Compound	Symmetry	Case	Method	Remark	Result
Zn at the coincidence interface of Cu(111) with Si-terminated 3C-SiC(111)	-	one solute atom per 0.72 nm², matched at 13:9 surface cells, rotated by 13.9°, SiC strained by -1.4% and -1.4%	RPBE	not checked against measurements; an idealized interface, with no sites tried inside the SiC	impurity segregation energy from substitutional solution in bulk copper, energetically most favourable site (negative if bound) -0.02 eV
NbN (niobium mononitride)	Fm-3m	in shear on (001) along [110], other stresses relaxed	r²SCAN	in r2SCAN the structure is unstable, or nearly so, even before it's strained	τ_true at shear strain γ = 17.5% 10.4 GPa; τ_true at shear strain γ = 21% 12.0 GPa; τ_true at shear strain γ = 24.5% 14.3 GPa; τ_true at shear strain γ = 28% 17.2 GPa; τ_true at shear strain γ = 31.5% 20.9 GPa; τ_true at shear strain γ = 35% 24.6 GPa
cyclo[C(CH2CH3)(SiCl2)CHCHCHCH](a) → cyclo[C(CH2CH3)(SiCl)CHCHCHCH](a) + Cl(a) step on a CoSi2(111) slab with Si termination	-	-	rev-vdW-DF2	this method missed its lab check	activation energy from the adsorbed reactant 0.30 eV
low-density amorphous InGaZnO4 (5.53 g/cm³)	-	O atom (bonded to 1 In, 1 Ga and 1 Zn; 3.40 Å from the defect) at an O vacancy holding one H (charge -1; as H on metal; the missing O was bonded to 2 In, 1 Ga and 1 Zn; nearest metals Zn at 1.6 Å, In at 2.0 Å, In at 2.7 Å, Ga at 3.3 Å and Zn at 3.4 Å)	r²SCAN	not checked against measurements; a learned potential made the glass; metals trap two of the electrons, and in HSE06 such forms are almost never as stable as charge +1; includes a lasting rearrangement of the glass; without the cell's charged background, about 0.2 eV higher per unit of positive charge; with the core hole its sign may differ	ΔE_B(O 1s, initial state) with respect to the pristine-film O average -0.15 eV; initial-state ΔBE(O 1s) vs. the same atom without the defect 0.10 eV
gaseous GeMe(OMe)2	-	name: dimethoxo(methyl)germanium	ωB97M-V without VV10//ωB97X-D3(BJ)	-	electric dipole moment 0.99 D
H abstraction from adsorbed SiHOC(CH3)(CHC(CH3)(O)), giving SiOC(CH3)(CHC(CH3)(O))* + H*, on Cu(111)	-	-	optB88-vdW//rev-vdW-DF2	not checked against measurements	reaction energy for separately adsorbed reactants and products 0.25 eV
rocksalt magnesia	-	As-for-O substitution (AsO)	HSE06	a charge may not be stable; the host's gap may be too narrow; not checked against measurements	(4+/3+) level relative to the valence band maximum 0.97 eV; (4+/3+) level's depth below the conduction band minimum 5.57 eV
1H-MoSe2 monolayer, free-standing, with one top-side Se point vacancy and one Ta atom	-	where it lands from above, in a periodic sheet of 80 atoms	r2SCAN+rVV10	-	HOMO energy relative to the vacuum level on the atom's side -4.28 eV; lowest unoccupied level relative to vacuum on the atom side -3.86 eV
dissociation of adsorbed SiBr3 into adsorbed SiBr2 and Br on Mo(111)	-	-	optB88-vdW//rev-vdW-DF2	not checked against measurements	reaction energy for separately adsorbed reactants and products -1.00 eV
amorphous In-Zn-O with In:Zn = 1:2	-	O atom (neighbours Zn at 1.92 Å (which has 4 O), In at 2.20 Å (6 O), In at 2.28 Å (6 O), In at 2.31 Å (6 O); H at 2.24 Å; 2.24 Å from the defect) at interstitial H (charge 0; as H on metal; nearest metals Zn at 1.7 Å, Zn at 1.8 Å, In at 2.3 Å, In at 2.7 Å and Zn at 3.5 Å)	r²SCAN	a learned potential made the glass; this form is never the stable one in HSE06	¹⁷O a_iso -43.5 MHz; ¹⁷O hyperfine coupling A_xx (smallest-magnitude principal value) -21.1 MHz; intermediate-magnitude principal component of the oxygen-17 hyperfine interaction -21.2 MHz; largest-magnitude ¹⁷O A-tensor principal component -88.2 MHz
MoOCl adspecies on the Si termination of tetragonal MoSi2(112)	-	-	rev-vdW-DF2	this method missed its lab check on binding energies	ΔG of adsorption at 200 °C and a pressure of 10 Pa, harmonic adsorbate model -4.22 eV; ΔG of adsorption at 300 °C and a pressure of 10 Pa, harmonic adsorbate model -3.93 eV; ΔG of adsorption at 400 °C and a pressure of 10 Pa, harmonic adsorbate model -3.64 eV
Nb–In pair (neutral atoms, isolated)	-	lowest electronic state found, spin-unrestricted	scalar-relativistic CCSD(T)	unlike r2SCAN's	net unpaired electron count at an internuclear distance of 0.4 Å 2; net unpaired electron count at an internuclear distance of 0.45 Å 2; net unpaired electron count at an internuclear distance of 1.6 Å 2